{"compound": "YHfIr2Al", "space_group": "I-4m2", "method": "HSE06", "calculated bandgap energy [eV]": 0.0}
{"compound": "BaRu2Sb2 (barium ruthenium antimonide)", "space_group": "I4/mmm", "method": "HSE06", "calculated bandgap energy [eV]": 0.0}
{"compound": "NaIrTe2", "space_group": "P-3m1", "method": "r²SCAN", "calculated bandgap energy [eV]": 0.8}
{"compound": "SrCaZn intermetallic", "space_group": "P4/nmm", "method": "HSE06", "calculated bandgap energy [eV]": 0.0}
{"compound": "SrAg2PbCl6 (strontium silver lead chloride)", "space_group": "R-3", "system": "3 GPa", "method": "HISS", "calculated bandgap energy [eV]": 4.9}
{"compound": "RhSn2", "space_group": "Fm-3m", "system": "+2% biaxial strain in the (001) plane", "method": "HSE06", "calculated bandgap energy [eV]": 0.0, "lab value": "unstrained RhSn2 (C16, I4/mcm): band gap 0 eV (a metal, no gap)"}
{"compound": "ordered Rb0.75K0.25I", "space_group": "Cmmm", "system": "under biaxial strain of -3% in the (001) plane, other dimensions fixed", "method": "rVV10", "calculated bandgap energy [eV]": 3.5}
{"compound": "AsTeBr", "space_group": "P63mc", "system": "lattice fixed to that of AsSeBr", "method": "HSE06+D3(BJ)", "calculated bandgap energy [eV]": 0.9}